Computed values

Task: estimate the DFT-r2SCAN result for Mn2SnF6 (space group P-31m).
Answer: volume 15.0 Å³ per atom